First-principles data

NaPb2SbS4 in Fmm2 / r2SCAN+rVV10 / E_f: -0.7 eV atom⁻¹
hexagonal BaHgGe in P6̄m2, No. 187 / r2SCAN meta-GGA / width of the hyperbolic energy window: 0.00 eV / metric chroma (C*): 12 / CIELAB L*: 71 / a* (redness/greenness): 11 / b*: 5 / minimum plasma energy over polarizations: 1.02 eV
tetragonal AgInSiSe₄ in I4̄, No. 82 / HSE06 hybrid DFT / calculated smallest valence-to-conduction band separation at the same k-point: 2.46 eV
rhombohedral ordered ZrSe₁.₅S₀.₅ in R3̄m, No. 166 / r2SCAN meta-GGA / volume per atom: 26 Å³ per atom
tetragonal Na₅As₂H in P4mm, No. 99, gap: own, wavelength: 589, thickness: 500 / PBEsol with independent particles and PBEsol's gap / difference in optical absorption threshold between polarizations: 0.82 eV / α at λ = 589 nm: 16.62 per μm / photovoltaic efficiency limit for an absorber thickness of 500 nm: 4.8 % / electronic contribution to the relative permittivity at the independent-particle level: 9.31
rhombohedral ZnBe₄Se₅ in R3m, No. 160, temperature: 300, bands: hse06, carriers: holes, doping: 19 / AMSET (r2SCAN's bands fitted to HSE06's, with spin-orbit coupling) / relative contribution of polar optical phonons to hole scattering in the pure crystal at room temperature: 75 % / Fröhlich scattering rate for holes in the pristine material at room temperature: 18.7 per ps
monoclinic Na₃Pb₂Cl₇ in C2/m, No. 12 / r2SCAN, of the electrons alone, at long wavelengths / birefringence magnitude: 0.155 / refractive index (RI): 1.858
RbVMoO6 in P1 / r2SCAN meta-GGA / E_f: -2.3 eV atom⁻¹